| crystal | symmetry | case | functional | remark | result |
|---|---|---|---|---|---|
| C15 Rh₂La | Fd3̄m | - | DFT (PBE) | - | formation enthalpy -0.68 eV atom⁻¹ |
| AgTlS | Pnma | - | HSE06+D3 | - | total magnetic moment per atom 0.00 μB per atom |
| PtRuScLu | F4̄3m | - | r2SCAN meta-GGA | - | formation energy with respect to competing phases 45 meV atom⁻¹; electronic DOS g(EF) 0.28 per eV per atom |
| ThPb₂Se₄ | I4̄2d | - | r²SCAN, of the electrons alone, at long wavelengths | - | linear birefringence 0.158; refractive index (RI) 3.547 |
| RbAu(SeO4)2 | C2/m | - | HSE06 hybrid DFT | - | calculated direct band gap 3.21 eV |
| half-Heusler PdMgSb | F4̄3m | wavelength: 633, thickness: 10 | PBE, from the optical spectrum | - | intraband plasma frequency 5.99 eV |
| YRhP | P63/mmc | - | r2SCAN meta-GGA | - | formation enthalpy -1.37 eV atom⁻¹ |
| GaSc₃O | Pm3̄m | - | r2SCAN meta-GGA | - | calculated density 4.49 g/cm^3; formation energy with respect to competing phases -27 meV atom⁻¹; E_coh 5.19 eV atom⁻¹; electronic DOS g(EF) 0.58 per eV per atom |
| Al₂CaO₄ | P2₁/m | - | a calculation of effective masses (r²SCAN on HSE06's structure, without spin-orbit coupling) | or more | hole effective mass in the heaviest direction 50 mₑ |
| cubic AlLiK₂F₆ | Fm3̄m | - | r2SCAN meta-GGA | - | high-frequency dielectric constant 2.03; lowest optical phonon frequency 125 cm⁻¹; maximum zone-center phonon frequency with LO-TO splitting 653 cm⁻¹ |
| Ho2AlSi2 | P4/mbm | - | a learned potential, quasi-harmonic to first order, on a structure that the potential relaxed and DFT didn't | - | αc (300 K, MLIP) 5.3 ×10⁻⁶ K⁻¹ |
| Rh₂Ru₂Lu₅La | P4/mmm | - | r2SCAN meta-GGA | - | total magnetic moment per atom 0.00 μB per atom |